Calculated properties

CCSD(T) with measured sublimation enthalpies and rev-vdW-DF2's formation energy of the solid gives the reaction TiCpCl3(g) + 7/2 SiH3CH3(g) → TiSi2(s) + 3/2 SiCl2(g) + 17/4 C2H2(g) + 35/4 H2(g) an enthalpy of reaction at 298 K of 13.10 eV.

CCSD(T) with measured sublimation enthalpies and rev-vdW-DF2's formation energy of the solid predicts that the reaction TiI4(g) + 2 SiHCl3(g) + 2 H2(g) → TiSi(s) + SiCl4(g) + 2 HCl(g) + 4 HI(g) has an enthalpy of reaction at 298 K of 3.83 eV.

ωB97M(2) with measured sublimation enthalpies gives the reaction 1/2 [Cu(Me-amd)]2(g) + 1/8 O2(g) → Cu(s) + 3/4 HMe-amd(g) + 1/4 CH3NC(CH3)NCO(g) (HMe-amd: N,N'-dimethylacetamidine, Me-amd: N,N'-dimethylacetamidinate) (remark: the same calculation in ωB97M-V missed its lab check) an enthalpy of reaction at 298 K of -0.44 eV.

ωB97M-V with measured sublimation enthalpies gives the reaction Co(acac)2(g) + CH3OH(g) → Co(s) + 4 C2H4(g) + 2 CO2(g) + HCHO(g) (acac: acetylacetonate) (remark: this method missed its lab check) an enthalpy of reaction at 298 K of 2.97 eV.

CCSD(T) with measured sublimation enthalpies and rev-vdW-DF2's formation energy of the solid gives the reaction 7 Al(CH3CH(CH2)CH3)3(g) + 2 Ni(CH2CHCH2)Cp(g) → Ni2Al3(s) + 2 Al(CH3CH(CH2)CH3)2(CH2CHCH2)(g) + 2 AlCp(g) + 17 CH3C(CH2)CH3(g) + 17/2 H2(g) an enthalpy of reaction at 298 K of 9.07 eV.

ωB97M-V with measured sublimation enthalpies predicts that the reaction Rh(hfac)(CO)2(g) + 5/2 H2(g) + 5 O2(g) → Rh(s) + 7 CO2(g) + 6 HF(g) (hfac: hexafluoroacetylacetonate) (remark: this method missed its lab check) has an enthalpy of reaction at 298 K of -25.61 eV.

CCSD(T) with measured sublimation enthalpies predicts that the reaction Ru(PhEt)(chd)(g) + 37/3 O3(g) → Ru(s) + 14 CO2(g) + 9 H2O(g) (PhEt: ethylbenzene, chd: 1,3-cyclohexadiene) has an enthalpy of reaction at 298 K of -100.49 eV.

CCSD(T) with measured sublimation enthalpies and rev-vdW-DF2's formation energy of the solid predicts that the reaction 4 Al(CH3CH(CH2)CH3)3(g) + 9/2 [Cu(Me-amd)]2(g) → Cu9Al4(s) + 9 HMe-amd(g) + 12 CH3C(CH2)CH3(g) + 3/2 H2(g) (HMe-amd: N,N'-dimethylacetamidine, Me-amd: N,N'-dimethylacetamidinate) has an enthalpy of reaction at 298 K of 3.18 eV.

ωB97M(2) with measured sublimation enthalpies predicts that MoF6(g) + 3 SiH4(g) → Mo(s) + 3 SiF2(g) + 6 H2(g) (remark: the same calculation in ωB97M-V missed its lab check) has an enthalpy of reaction at 298 K of -3.53 eV.

CCSD(T) with measured sublimation enthalpies and rev-vdW-DF2's formation energy of the solid gives the reaction 1/2 [ScBr3]2(g) + 3 [AlI3]2(g) + 6 H2(g) → Al3Sc(s) + 3 AlBrI2(g) + 12 HI(g) an enthalpy of reaction at 298 K of 14.97 eV.

ωB97M-V with measured sublimation enthalpies and rev-vdW-DF2's formation energy of the solid gives the reaction Sc(Me-amd)3(g) + 13/2 SiCl4(g) → ScSi(s) + 11/2 SiCl2(g) + 3 C2H2(g) + 6 HCN(g) + 15 HCl(g) (Me-amd: N,N'-dimethylacetamidinate) (remark: this method missed its lab check) an enthalpy of reaction at 298 K of 38.10 eV.

CCSD(T) with measured sublimation enthalpies gives the reaction NiCp2(g) + 43/4 O2(g) → Ni(s) + 10 CO2(g) + 7/2 H2(g) + 3/2 H2O(g) an enthalpy of reaction at 298 K of -47.14 eV.

ωB97M(2) with measured sublimation enthalpies and rev-vdW-DF2's formation energy of the solid predicts that the reaction CoCp2(g) + SiCl4(g) + 3 H2(g) → CoSi(s) + 2 CpH(g) + 4 HCl(g) (remark: the same calculation in ωB97M-V missed its lab check) has an enthalpy of reaction at 298 K of 2.70 eV.

CCSD(T) with measured sublimation enthalpies and rev-vdW-DF2's formation energy of the solid predicts that the reaction 2 Ru(Me-amd)2(CO)2(g) + 3 SiH3CH3(g) → Ru2Si3(s) + 4 CH3NCCH2(g) + 3/2 C2H2(g) + 4 HCN(g) + 4 CO(g) + 27/2 H2(g) (Me-amd: N,N'-dimethylacetamidinate) has an enthalpy of reaction at 298 K of 15.65 eV.

ωB97M(2) with measured sublimation enthalpies and rev-vdW-DF2's formation energy of the solid gives the reaction Mo((CH3)3CN)2(N(CH3)2)2(g) + 2 SiH4(g) → MoSi2(s) + 2 CH3C(CH2)CH3(g) + 4 HCN(g) + 9 H2(g) (remark: the same calculation in ωB97M-V missed its lab check) an enthalpy of reaction at 298 K of 4.71 eV.

ωB97M(2) with measured sublimation enthalpies gives Pt(PF3)4(g) + 4 O3(g) → Pt(s) + 4 POF3(g) + 4 O2(g) (remark: the same calculation in ωB97M-V missed its lab check) an enthalpy of reaction at 298 K of -17.32 eV.

ωB97M(2) with measured sublimation enthalpies and rev-vdW-DF2's formation energy of the solid gives the reaction Ni(Me-amd)2(g) + 2 Al(CH3)3(g) → NiAl(s) + Al(Me-amd)(CH3)2(g) + CH3NC(CH3)NCH2(g) + 1/2 H2(g) + 4 CH3(g) (Me-amd: N,N'-dimethylacetamidinate) (remark: the same calculation in ωB97M-V missed its lab check) an enthalpy of reaction at 298 K of 5.18 eV.

CCSD(T) with measured sublimation enthalpies and rev-vdW-DF2's formation energy of the solid predicts that the reaction Ni(dmap)2(g) + Si2H6(g) → NiSi2(s) + Hdmap(g) + CH3N(CH3)CH2C(CH3)O(g) + 3 H2(g) (Hdmap: 1-dimethylamino-2-propanol, dmap: 1-dimethylamino-2-propoxide) has an enthalpy of reaction at 298 K of -1.10 eV.

ωB97M-V with measured sublimation enthalpies and rev-vdW-DF2's formation energy of the solid predicts that the reaction Co(Me-amd)2(g) + 2 SiH4(g) → CoSi2(s) + C2H4(g) + C2H2(g) + 4 HCN(g) + 8 H2(g) (Me-amd: N,N'-dimethylacetamidinate) (remark: this method missed its lab check) has an enthalpy of reaction at 298 K of 5.67 eV.

CCSD(T) with measured sublimation enthalpies gives the reaction Ir(C2H4)2(acac)(g) + 14 HCOOH(g) → Ir(s) + 23 CO(g) + 29/2 H2(g) + 7 H2O(g) (acac: acetylacetonate) an enthalpy of reaction at 298 K of 12.96 eV.

ωB97M-V with measured sublimation enthalpies and rev-vdW-DF2's formation energy of the solid predicts that the reaction 5 Mo((CH3)3CN)2(N(CH3)2)2(g) + 3 SiH3CH3(g) → Mo5Si3(s) + 10 CH3C(CH2)CH3(g) + 3 CH3NCH2(g) + 17 HCN(g) + 28 H2(g) (remark: this method missed its lab check) has an enthalpy of reaction at 298 K of 25.32 eV.

ωB97M-V with measured sublimation enthalpies gives the reaction WH2Cp2(g) + 4/17 (CH3)3CNH2(g) → W(s) + 62/17 CH3CCH(g) + 2/17 N2(g) (remark: this method missed its lab check) an enthalpy of reaction at 298 K of 4.40 eV.

CCSD(T) with measured sublimation enthalpies and rev-vdW-DF2's formation energy of the solid predicts that the reaction Al(C2H5)3(g) + 12 Ti(CH3)Cl3(g) → Ti3Al(s) + 9 TiCl4(g) + 9 C2H2(g) + 33/2 H2(g) has an enthalpy of reaction at 298 K of 23.58 eV.